First-principles data

According to the study of adsorption in BEEF-vdW (on RPBE's structures), the (001) surface of Cu4Be (space group I4/mmm) (slab: large) has a spread of the adsorption energy of Cl over BEEF-vdW's ensemble of 0.19 eV, a spread of the adsorption energy of OH over BEEF-vdW's ensemble of 0.23 eV and a spread of the adsorption energy of Cl less that of OH over BEEF-vdW's ensemble of 0.13 eV.
At the G₀W₀@r²SCAN level, La2GaN3 (space group C2/c) shows a calculated band gap by G0W0 of 2.67 eV.
According to r2SCAN, HfTa₂O₇ (space group Cm, No. 8) has a volume of 14 Å³ per atom.
At the HSE06 level, sodium hafnate (space group C2/m, No. 12) shows a calculated band gap of 6.4 eV.
At the r²SCAN+rVV10 level, PbSbTeSeI (space group Pnma, No. 62) shows a magnetic moment of 0.0 μB per atom.
According to r²SCAN+rVV10, Os₂HfSn (space group Fm3̄m, No. 225) has a magnetic moment of 0.0 μB per atom.
At the r²SCAN+rVV10 level, HgZn3Te4 (space group I-42m) shows a magnetic moment of 0.0 μB per atom.
According to r2SCAN, GdSiBO5 (space group P21/c) has a density of 5.31 g/cm³, an energy above competing phases of -3 meV/atom and a cohesive energy of 6.81 eV/atom.